Simulation summary

Compound, System, Functional, Remark, Result
O₂ adsorbate on Ir(211) precovered with ethylcyclopentadienyl at an areal density of 1.6 nm⁻², slab area 1.82 × 10⁻¹⁴ cm² per cell, rev-vdW-DF2, "an adsorbed state may be short-lived; only a state on top of the layer, and a chemisorbed one may have been missed; it may split as it lands", net Bader charge on the adsorbate -0.19 e; work function change on adsorption 0.32 eV; highest harmonic wavenumber of the adsorbate 1356 cm-1
"SiMe3(NMe2) adsorbed on AlN(10-10), with one F on each top Al and one H on each top N", "coverage 1.08 per nm², intact", r2SCAN+rVV10, -, net Bader charge on the adsorbate 0.04 e; vacuum level shift on adsorption -0.29 eV
WBr₅ adsorbate on a tetragonal WSi₂(112) slab with Si termination and a pre-existing H adlayer of 7.2 atoms nm⁻², slab area 1.24 × 10⁻¹⁴ cm² per cell, rev-vdW-DF2, "the layer rearranges into a higher form than its reference, and a lower one may exist", net Bader charge on the adsorbate -0.89 e; work function change on adsorption 0.78 eV; highest harmonic wavenumber of the adsorbate 222 cm-1
CO adsorbed on Al/Rh-terminated RhAl(110) precovered with 11.9 Al per nm², 1.01 nm² cell, rev-vdW-DF2, the surface itself rearranges, net Bader charge on the adsorbate -2.73 e; work function change on adsorption -0.11 eV; highest harmonic wavenumber of the adsorbate 777 cm-1
H₂O on Br/Mo(321) at an Br precoverage of 6.3 atoms/nm², slab area 1.11 × 10⁻¹⁴ cm² per cell, rev-vdW-DF2, -, net Bader charge on the adsorbate -0.03 e; work function change on adsorption -0.12 eV; highest harmonic wavenumber of the adsorbate 3559 cm-1
H2 adsorbed on Si-terminated PtSi(011) (axes b < a < c) precovered with 5.1 CH3 per nm², slab area 1.58 × 10⁻¹⁴ cm² per cell, rev-vdW-DF2, -, net Bader charge on the adsorbate 0.00 e; work function change on adsorption -0.01 eV; highest harmonic wavenumber of the adsorbate 4293 cm-1
CH₃C(CH₂)NCCH₃ adsorbed on the Co/Si termination of CoSi₂(110), -, rev-vdW-DF2, the surface itself rearranges, net Bader charge on the adsorbate -1.74 e; work function change on adsorption (one adsorbate per 1.21 nm²) -0.77 eV; highest harmonic wavenumber of the adsorbate 3036 cm-1
H₂ on acac-precovered Rh(211) (2.2 acac/nm²), "1.78 nm² cell, acac: acetylacetonate", rev-vdW-DF2, it may split as it lands, net Bader charge on the adsorbate 0.04 e; work function change on adsorption -0.17 eV; highest harmonic wavenumber of the adsorbate 2427 cm-1
CH₂CH adsorbed on the Al-terminated NiAl(100) surface, -, rev-vdW-DF2, -, net Bader charge on the adsorbate -2.13 e; work function change on adsorption (one adsorbate per 1.0 nm²) -0.17 eV; highest harmonic wavenumber of the adsorbate 2931 cm-1
CH₃CH(CH₂)CH₃ adsorbed on the Al/Ru termination of RuAl(110), -, rev-vdW-DF2, -, net Bader charge on the adsorbate -0.37 e; work function change on adsorption (one adsorbate per 1.01 nm²) -0.78 eV; highest harmonic wavenumber of the adsorbate 3014 cm-1
SiHCl₃ adsorbed at the bare (110) facet of InP, "coverage 0.68 × 10¹⁴ cm⁻², molecular state", r2SCAN+rVV10, "at best metastable, as a reacted form is lower in r2SCAN+rVV10", net Bader charge on the adsorbate -0.17 e; vacuum level shift on adsorption 0.32 eV
"MoO2Cl2 adsorbed on Ge(110), with one H on each top Ge atom", "coverage 0.74 per nm², intact", r2SCAN+rVV10, -, net Bader charge on the adsorbate -0.05 e; vacuum level shift on adsorption 0.23 eV
N2H4 adsorbed on Ru(10-15) precovered with 5.9 C2H5 per nm², 1.35 nm² cell, rev-vdW-DF2, the layer has a lower arrangement that the search missed; the search may have missed a lower arrangement of the layer, net Bader charge on the adsorbate 0.07 e; work function change on adsorption -0.30 eV; highest harmonic wavenumber of the adsorbate 3428 cm-1
"SiHCl₂ adsorbed on an IrSi(011) slab (axes b < a < c), Si-terminated and precovered with 5.1 F per nm²", slab area 1.57 × 10⁻¹⁴ cm² per cell, rev-vdW-DF2, -, net Bader charge on the adsorbate 0.53 e; work function change on adsorption -0.30 eV; highest harmonic wavenumber of the adsorbate 2227 cm-1
"EtOH adsorbed on zinc-blende ZnS(110), with one H2S for each top Zn, a third of them split into SH and H", "coverage 0.82 × 10¹⁴ cm⁻², molecular state", r2SCAN+rVV10, -, net Bader charge on the adsorbate 0.00 e; vacuum level shift on adsorption -0.43 eV
"EtOH adsorbed on hydroxylated tetragonal SrTiO3(001), SrO-ended, with 3.3 OH that bridge two Sr and 3.3 lattice OH per nm²", "coverage 0.83 per nm², intact", r2SCAN+rVV10, "the real surface's reconstruction is left out; the surface is metastable, as it has a lower form; at best metastable, as a reacted form is lower in r2SCAN+rVV10", net Bader charge on the adsorbate -0.05 e; vacuum level shift on adsorption -0.15 eV